Computed values

FeAs2 (space group Pnnm) by PBEsol -> theoretical widest gap near the Fermi level 0.247 eV, theoretical gap between filled and empty levels 0.247 eV; vs experiment: band gap 0.2 eV (marcasite/loellingite type, 300 to 550 K, thermal gap, from slope Eg/2kT, resistivity vs temperature)
antiperovskite Na3OCl, neutral Cl-site vacancy (V_Cl), 40-atom simulation cell by HSEsol -> theoretical widest gap near the Fermi level 2.102 eV, theoretical gap between filled and empty levels 0.457 eV, net spin moment of the cell 1 μB, largest spin moment on one atom 0.006 μB
zinc-blende AlP, neutral Al-site vacancy (V_Al), 32-atom simulation cell by LDA (remark: doubtful: the moment doesn't fit the electron count, so bands are partly filled on this k-mesh) -> theoretical widest gap near the Fermi level 1.071 eV, theoretical gap between filled and empty levels 0.000 eV; vs experiment: undoped AlP (zincblende, F-43m): band gap 2.45 eV (298 K, indirect)
Pb5HfTi4O15 (space group Cm) by r2SCAN -> theoretical widest gap near the Fermi level 2.256 eV, theoretical gap between filled and empty levels 2.256 eV
HfSiC2 (space group P63mc), biaxially strained by +0.8% in the ordered crystal's own (0001) plane by HSE06 -> theoretical widest gap near the Fermi level 1.837 eV, theoretical gap between filled and empty levels 1.837 eV
C (space group R-3m), substitutional O impurity (O_C) (site 2 of 2), sublattice concentration 1/64 by HSE03 (remark: doubtful: the k-points may have missed a band edge, or a crossing of bands) -> theoretical widest gap near the Fermi level 0.218 eV, theoretical gap between filled and empty levels 0.218 eV; vs experiment: undoped C (diamond): band gap 5.47 eV (near room temperature)
CsK5Cl6 (space group C2/m), Te replacing Cl (Te_Cl) (next to 6 K), x_Te = 16.7% by PBEsol+D3(BJ) (remark: doubtful: the moment doesn't fit the electron count, so bands are partly filled on this k-mesh) -> theoretical widest gap near the Fermi level 2.369 eV, theoretical gap between filled and empty levels 0.000 eV
Pb3ZrTi2O9 (space group Pmm2) by HSE06 -> theoretical widest gap near the Fermi level 3.298 eV, theoretical gap between filled and empty levels 3.298 eV
schafarzikite-type ZnSb2O4, neutral Li interstitial defect (Li_i), 28-atom simulation cell by HSE06+D3(BJ) -> theoretical widest gap near the Fermi level 2.624 eV
Hf2TiVO8 (space group Pm), neutral O-site vacancy (v_O) (site 6 of 8), 24-atom simulation cell by PBE -> theoretical widest gap near the Fermi level 2.114 eV, theoretical gap between filled and empty levels 0.250 eV
LaYAl2O6 (space group R32), Sr substituting for Y, 1 in 4 by r2SCAN -> theoretical widest gap near the Fermi level 5.115 eV, theoretical gap between filled and empty levels 0.000 eV
B3P2Sb (space group P3m1), neutral P-site vacancy (V_P) (site 1 of 2), 24-atom simulation cell by LDA -> theoretical widest gap near the Fermi level 0.235 eV, theoretical gap between filled and empty levels 0.235 eV